DFT results

rev-vdW-DF2//r2SCAN+rVV10 gives the reaction Sn(C2H5)2* + F* + Zn(C2H5)2(g) → Sn(C2H5)3* + ZnF(C2H5)(g) at a top Sn atom (originally bonded to 6 F) on SnF4(001) (1.65 nm² cell) (remark: not checked against measurements; a state may be metastable) a ΔE$_{uptake}$ of the ligand of 0.09 eV. RPBE//r2SCAN+rVV10 gives the reaction SrBr* + F* + HBr(g) → SrBr2* + HF(g) at a top Sr atom (originally bonded to 7 F) on (111) SrF$_2$ (1.29 nm² surface cell) (remark: not checked against measurements; a state may be metastable) a ΔE$_{uptake}$ of the ligand of 0.07 eV.